Computed values

Crystal; Symmetry; System; Functional; Remark; Electron band mass [mₑ]; experiment
Al4ScBN6; P3m1, no. 156; -; DFT-PBE; -; 1.37; -
MnCaSe2; I4_1/amd, no. 141; -; DFT-PBE; -; 0.64; -
CsMgBi; P4/nmm; -; revTPSS; -; 0.09; -
InScAl2N4; P2/m, no. 10; -; DFT-PBEsol; doubtful; 0.55; -
Ga2AlScN4; Pm, no. 6; -; DFT-PBE; -; 0.27; -
InP; -; (001) plane strained biaxially by +2%, remaining dimensions unchanged; SCAN; -; 0.04; unstrained InP (F-43m): electron mass 0.077 m_e (at Γ)
HfTiO4; I-4m2; +1.2% biaxial strain in the (001) plane; DFT (r2SCAN); doubtful; 0.83; -
AlGa2N3; Cmc2_1, no. 36; -; GLLB-SC; -; 0.25; -